Simulation summary

amorphous InGaZnO4 (a-InGaZnO4), In atom (bonded to 5 O; to 6 O without the defect; 2.21 Å from the defect) at an O vacancy (charge 0; the missing O was bonded to 2 In and 1 Ga; nearest metals In at 1.4 Å, Ga at 1.7 Å, In at 2.2 Å, Ga at 3.7 Å and Ga at 3.7 Å); LAK on r²SCAN geometries (remark: such values missed their lab check, which had only other elements; a learned potential made the glass); indium-115 quadrupolar coupling C_Q: -298 MHz
α-cristobalite SiO2(101) with 4.9 single silanols per nm², etch step (*O)3Si(OH) + HCl(g) → (*O)3SiCl + H2O(g) (HCl replacing OH), 1.63 nm² cell; r²SCAN+rVV10; zero-point vibrational energy correction to the barrier from the adsorbed state: 0.08 eV; ZPE(TS) − ZPE(separated reactants): 0.14 eV; zero-point energy change upon adsorption prior to reaction: 0.06 eV; ZPE(separated products) − ZPE(separated reactants): 0.05 eV
HfO2/SiO2 on Si0.75Ge0.25(001) strained to Si, O atom (bonded to 2 Si at 1.64 to 1.65 Å with an angle of 167°; 2.5 Å into the amorphous SiO2 from the Si0.75Ge0.25/SiO2 interface at the channel's lower face) in a stack; r²SCAN ΔSCF on HSE06 geometries (remark: atoms' shifts narrowly missed their lab check; one small model of the interface; the alloy is an ordered stand-in); O 1s XPS chemical shift referenced to the mean line in the interior of the amorphous SiO2 above the channel: 0.22 eV
gaseous Ir(PF3)⁻, singlet, anion of: (trifluorophosphine)iridium; B2GP-PLYP-D3(BJ)//ωB97X-D3(BJ) (remark: a ground state's spin is unsure); E(triplet) − E(singlet): 0.50 eV